Crystal; Space group; Case; experimental value; Functional; Remark; Result
tetragonal AgGaS2; I-42d; at the lattice parameters of AgInS2; unstrained AgGaS2 (chalcopyrite, I-42d): band gap 2.68 eV; HSE06; -; calculated band gap 1.9 eV
hexagonal ZnMoN2; P63/mmc; -; -; PBEsol; doubtful: the gap is so narrow that the bands may be inverted; electron effective mass 0.50 m_0
tetragonal VSb2; I4/mcm; -; -; PET-OMat-S (machine-learned potential); without LO-TO splitting; top zone-centre optical mode 239 cm-1
rhombohedral Sr2BN2H; R-3m; -; -; PET-MAD-S 1.6 (machine-learned potential); -; "shear modulus (VRH average) 14.35 GPa; VRH Young's modulus 38.24 GPa; elastic stiffness coefficient c11 77.11 GPa; elastic stiffness coefficient c12 38.96 GPa; elastic stiffness coefficient c13 24.37 GPa; elastic stiffness coefficient c33 39.69 GPa"
hexagonal close-packed Ir; -; +3.6% (11-20) biaxial strain, out-of-plane dimension fixed; -; HSE06; without LO-TO splitting; top zone-centre optical mode 133 cm-1
orthorhombic La2PtAuZn4; Amm2; -; -; HSE06; -; density of electronic states g(E) within roughly 0.2 eV on either side of the Fermi level 0.428 states/eV per atom
rhombohedral Hf2Cr3Mn; R-3m; uniaxially strained by +3.6% along [11-20]; -; AM05; -; mean atomic volume 14 Å3/atom
tetragonal EuGe2; I4/mmm; -; -; PBEsol+U+SOC; -; "density of electronic states g(E) within roughly 0.2 eV on either side of the Fermi level 0.507 states/eV per atom; max. atomic spin moment m_s 6.655 μ_B; maximum on-site orbital magnetic moment (absolute value) 0.057 μ_B"
tetragonal LiCuIn2Te4; I-42m; -; -; PBE0-1/3; -; calculated band gap 2.4 eV
tetragonal Ti3RhCo2; P4/mmm; -; -; MGGAC; -; "density of electronic states g(E) within roughly 0.4 eV on either side of the Fermi level 0.769 states/eV per atom; spin polarisation near the Fermi level 50.42 %"
Ruddlesden-Popper Ba2SnO4; I4/mmm; -; -; r2SCAN; -; "average lattice thermal conductivity at 300 K 5.997 W m-1 K-1; κ_L perpendicular to c at 300 K 6.608 W m-1 K-1; c-axis phonon thermal conductivity κ_ph at T = 300 K 4.777 W m-1 K-1; directionally averaged lattice thermal conductivity at 300 K without isotope scattering 6.029 W m-1 K-1"
Ta8Al2SiGe; P422; -; -; PET-OMat-S (machine-learned potential); -; enthalpy of formation -0.3 eV per atom